Calculated properties

HSE06@PBE run on SnSi5N8 [R-3m] finished: theoretical band-gap energy = 3.80 eV
rev-vdW-DF2 run on Li2Nb4O11 [C2/m], at 6 GPa finished: theoretical band-gap energy = 2.55 eV
PBEsol run on CoPd5Cl2, sheet finished: theoretical band-gap energy = 0.00 eV
WC run on ZrRuSi2 [Pmc2_1] finished: theoretical band-gap energy = 0.00 eV
PBEsol run on Hg4Cr2As3I3 [Pm], under biaxial strain of +1.5% in the (100) plane finished: theoretical band-gap energy = 0.00 eV
PBE run on Co2Cu [P4/mmm], fixed Ga2Cu cell finished: theoretical band-gap energy = 0.00 eV
vdW-DF-C09 run on RuCuAl2 [Cmme] finished: theoretical band-gap energy = 0.00 eV
PBE run on Ta3NbRu4 [I4/mmm], +3.6% uniaxial strain along [001] finished: theoretical band-gap energy = 0.00 eV